Simulation summary

* Pr2Dy3Si4(111) slab (P21/c): r2SCAN γ_surf 1.28 J/m²
* DySnSbO6(2-1-12) slab (P312): r2SCAN γ_surf 1.30 J/m²
* spinel manganese gallate(100) slab: r2SCAN (remark: may be polar) γ_surf 1.67 J/m²
* Ti5GeSi2(103) slab (I4/mcm): r2SCAN γ_surf 2.14 J/m²
* Pb3Cu6ZnFe2S12(112) slab (I-4): r2SCAN γ_surf 0.38 J/m²
* Hf2O(120) slab (Pnnm): r2SCAN γ_surf 1.93 J/m²
* Rb3PtO4(112) slab (I4/mmm): r2SCAN γ_surf 0.35 J/m²
* Sc2SnTe4(101) slab (Pnma): r2SCAN (remark: may be polar) γ_surf 0.39 J/m²
* Hf3ZrO8 (P2), (111) surface: r2SCAN γ_surf 1.46 J/m²
* Pr4N3 (R-3m), (01-18) surface: r2SCAN γ_surf 0.82 J/m²
* LiTlPbO4 (Imma), (110) surface: r2SCAN (remark: may be polar) γ_surf 0.83 J/m²
* LaPd2Al2(103) slab (P4/nmm): r2SCAN γ_surf 1.22 J/m²